| compound | space group | case | functional | remark | energy of formation [eV per atom] | observed |
|---|---|---|---|---|---|---|
| TlBiSeTe | R3m | - | PBE+D3(BJ) | doubtful: it includes the strain energy of another functional's geometry | -0.35 | - |
| orthorhombic ordered In0.5Ga0.5N | Pmc21, orthorhombic | - | revPBE | doubtful: it includes the strain energy of another functional's geometry | -0.13 | - |
| monoclinic W3MoSe3S3Te2 | Pm, monoclinic | - | PW91 | doubtful: it includes the strain energy of another functional's geometry | -0.54 | - |
| tetragonal BaCd11 | I41/amd, tetragonal | - | r2SCAN | - | -0.20 | - |
| hexagonal HfC (hafnium carbide) | P63mc, hexagonal | - | PET-OMAD-S (machine-learned potential) | - | -0.39 | HfC (Fm-3m): formation enthalpy -52.3 kcal/mol (298 K) |
| monoclinic ordered Sn0.5Ge0.5Se2 | P2/m, monoclinic | - | PBE+D3(BJ) | - | -0.24 | - |
| trigonal GeSi2C2Sn | P3m1, trigonal | - | MACE-MPA-0 (machine-learned potential) | - | 0.42 | - |
| monoclinic ordered Sn0.375Si0.25Ge0.375 | Cm, monoclinic | - | SCAN | - | 0.17 | - |
| trigonal NiZnSn2 | P-3m1, trigonal | - | LDA | doubtful: it includes the strain energy of another functional's geometry | -0.10 | - |
| corundum-type In2O3 | R-3c | - | PBEsol | - | -1.66 | formation enthalpy -925.92 kJ/mol (α, 298 K) |
| monoclinic PdNiSi2 | P21, monoclinic | - | PBE | - | -0.34 | - |
| monoclinic ordered Sn0.5Ge0.5Te | Cm, monoclinic | - | PBE | - | -0.19 | - |
| ZrCo6Si2Ge4 | P-6m2 | - | PET-OMat-S (machine-learned potential) | - | -0.43 | - |
| CaZn2As2 | P-3m1 | - | PBE | - | -0.65 | - |
| orthorhombic PtNiGe2 | Pmn21, orthorhombic | - | r²SCAN+rVV10 | doubtful: it includes the strain energy of another functional's geometry | -0.37 | - |
| monoclinic ordered HfS1.5Se0.5 | Cm, monoclinic | two-dimensional crystal, thickness 1 layer | PBEsol+D3(BJ) | - | -1.46 | - |
| trigonal In2GaAl3N6 | P31m, trigonal | - | r2SCAN | - | -0.88 | - |
| orthorhombic Pb3S2Se | Imm2, orthorhombic | - | WC | doubtful: it includes the strain energy of another functional's geometry | -0.62 | - |
| In2SeS | P63mc | sheet, 1 layer | SevenNet-l3i5 (machine-learned potential) | doubtful: it includes the strain energy of another functional's geometry | -0.53 | - |
| tetragonal HfGeSnSiO8 | I-4m2, tetragonal | - | r2SCAN | - | -2.40 | - |
| orthorhombic Ti2CoNiSi2 | Pmn21, orthorhombic | - | PBEsol | doubtful: it includes the strain energy of another functional's geometry | -0.88 | - |
| monoclinic ordered Bi2S1.5Te1.5 | C2/m, monoclinic | - | PBE+D3(BJ) | - | -0.30 | - |
| hexagonal Ge3Sn3P5N3 | P-6, hexagonal | - | PET-MAD-S 1.6 (machine-learned potential) | - | 0.36 | - |
| orthorhombic SiO2 (silica) | Pna21, orthorhombic | - | LDA | doubtful: it includes the strain energy of another functional's geometry | -2.98 | SiO2 (phase not stated): formation enthalpy -910 kJ/mol (298 K) |
| HfSSe | P21/m | - | PET-OMat-S (machine-learned potential) | doubtful: it includes the strain energy of another functional's geometry | -1.46 | - |
| monoclinic Al4B2O | Cm, monoclinic | - | PBEsol | - | -0.30 | - |
| monoclinic Bi2Sb4Se6Te3 | C2/m, monoclinic | - | PET-OMat-S+D3(BJ) (machine-learned potential) | - | -0.24 | - |
| NaCuSe | P4/nmm | - | r2SCAN | - | -0.73 | - |
| ZrTaCN | P3m1 | - | rev-vdW-DF2 | doubtful: it includes the strain energy of another functional's geometry | -1.19 | - |
| zinc-blende HgSe | F-43m | - | PBEsol | - | -0.20 | formation enthalpy -0.2244 eV/atom (298 K) |
| hexagonal InGaAlAs3 | P63mc, hexagonal | - | LDA | doubtful: it includes the strain energy of another functional's geometry | -0.30 | - |
| YNb5VSn6 | Cmm2 | - | PET-OMAD-S (machine-learned potential) | - | -0.35 | - |